Calculated properties

## cubic WGe63 (space group No. 215)
r2SCAN results
density: 5.39 g/cm³
energy above competing phases: 53 meV/atom
cohesive energy: 3.89 eV/atom
states at Fermi level: 0.00 per eV per atom

## rhombohedral GaLi3F6 (space group No. 146)
r2SCAN+rVV10 results
energy of formation: -3.13 eV/atom

## tetragonal GaNaTe2(110) surface (space group No. 140)
the study of adsorption in HSE06+D4 (starting from r2SCAN's structures) results
adsorption energy of CO by HSE06+D4: -0.34 eV

## Nb48Si16C (space group P2), no spin
r2SCAN results
volume: 16.9 Å³/atom

## orthorhombic CoGe2(111) surface (space group No. 64), non-spin-polarized
PBEsol results
work function: 4.57 eV

## triclinic Co7Ge8WTe8 (space group No. 1)
r2SCAN results
shear modulus: 68 GPa
Young's modulus: 167 GPa

## tetragonal Pd5CeAs (space group No. 123)
r2SCAN results
density: 10.19 g/cm³
energy above competing phases: 41 meV/atom
cohesive energy: 4.54 eV/atom
states at Fermi level: 1.01 per eV per atom

## tetragonal GaHg2AgS4 (space group No. 121)
HSE06 results
calculated least direct gap: 1.22 eV

## orthorhombic YCsF4 (space group No. 63)
an optimally tuned hybrid (PBE-based, with a spin-orbit correction) results
calculated excess of the least direct gap over the band gap, by the optimally tuned hybrid: 0.04 eV

## hexagonal Co4UB(11-22) surface (space group No. 191)
r2SCAN results
surface energy: 2.36 J/m2

## monoclinic Ti5Cs2O11 (space group No. 12)
r2SCAN+U results
mass that the first step gives off as O2: 0.8 %

## cubic BiNiHo (space group No. 216)
r2SCAN results
bulk modulus: 91 GPa

## tetragonal Al8Fe4Y (space group No. 139)
r2SCAN results
energy of formation: -0.38 eV/atom

## rhombohedral Zr3Hf6N (space group No. 166)
r2SCAN+rVV10 results
volume: 20.6 Å³/atom

## orthorhombic AlLa3Ge (space group No. 69)
r2SCAN results
calculated band gap: 0.00 eV

## tetragonal AlCd2CuS4 (space group No. 82)
r2SCAN results
binding energy of a hydrogen-like donor: 35.5 meV
orbital radius of a hydrogen-like donor: 22.6 Å
static permittivity that screens a point charge: 8.9

## tetragonal Pd8Fe (space group No. 139)
r2SCAN results
density: 11.40 g/cm³
energy above competing phases: -7 meV/atom
cohesive energy: 4.27 eV/atom
states at Fermi level: 0.76 per eV per atom

## tetragonal In3AgP2Te2 (space group No. 115)
r2SCAN results
volume: 29.6 Å³/atom

## A-site-ordered perovskite Fe4Cu3YO12
r2SCAN results
largest atomic moment: 3.35 μB
magnetisation: 0.85 T
size of the spin polarisation at Fermi level: 82 %
lead of parallel spins over the best other order: 16 meV per magnetic atom

## orthorhombic Zn5Au5Ca2 (space group No. 47)
r2SCAN results
volume: 18.7 Å³/atom

## orthorhombic AlTi2Ge3 (space group No. 38)
r2SCAN+rVV10 results
bulk modulus: 123 GPa

## tetragonal GaNiV (space group No. 99)
r2SCAN results
mean surface energy of the equilibrium shape: 1.69 J/m²
share of the equilibrium shape on its main form of face: 37 %
flatness of the equilibrium shape: 1
elongation of the equilibrium shape: 1.08
sphericity of the equilibrium shape: 0.93
formation energy of a 5 nm particle: -0.078 eV per atom

## cubic OsCaBa2O6 (space group No. 225)
r2SCAN results
density: 6.82 g/cm³
energy above competing phases: -63 meV/atom
cohesive energy: 5.67 eV/atom
states at Fermi level: 0.52 per eV per atom

## monoclinic Mo2ZnO7 (space group No. 4), Zn-site Cu (Cu_Zn)
the study of a defect in HSE06 (with r2SCAN's lattice and size correction) results
defect's donor level by HSE06, below the conduction-band bottom: 4.40 eV
defect's acceptor level by HSE06, above the valence-band top: 3.89 eV
defect's deepest level by HSE06, from the nearer band edge: 1.18 eV